compound; case; theory; remark; result
free-standing (110) slab of tetragonal (P42/nmc) Hf0.5Zr0.5O2 with 6 cation layers; indexed with a = 3.6 Å, b = 3.6 Å, c = 5.2 Å, Hf and Zr on alternating planes, each surface with 2 NH in place of O per 26 Å²; r2SCAN on r2SCAN+rVV10 geometries; "not checked against measurements; it may have no barrier to the lower form; only metastable"; "specific surface energy (mean of both faces, relative to the crystal and free NH3 and H2O at 0 K) 3.0 J m-2; ΔE vs. bulk m-phase (P21/c) and free NH3 and H2O at 0 K 945.2 meV per cation; ΔE per O → NH substitution vs. the bare slab (NH3 in, H2O out, negative if favorable) 0.922 eV"
free-standing (101) slab of polar orthorhombic (Pca21) HfO2 with 8 cation layers; polar axis along c, 4 H2O adsorbed on each surface and 1 H⁺ transferred from the positive to the negative surface per 36 Å² cell; one-shot HSE06 on r2SCAN+rVV10 orbitals and geometries; not checked against measurements; "specific surface energy (mean of both faces, relative to the crystal and free H2O at 0 K) -0.3 J m-2; energy measured from the monoclinic (P21/c) bulk and a reservoir of free H2O at 0 K -19.3 meV per cation; energy of the parent bulk crystal relative to the bulk monoclinic (P21/c) phase 71.9 meV per cation; energy change per cell on H2O uptake, relative to the bare film (negative if favourable) -10.233 eV"
a free-standing (110) film of 16 cation layers cut from polar orthorhombic (Pca21) ZrO2; polar axis c, bare; PBEsol on r2SCAN+rVV10 geometries; not checked against measurements; "specific surface energy (mean of both faces) 1.5 J m-2; energy with respect to the bulk monoclinic (P21/c) phase 273.7 meV per cation; energy of the parent bulk crystal relative to the bulk monoclinic (P21/c) phase 52.3 meV per cation; abs. face-to-face vacuum-level offset 0.02 eV"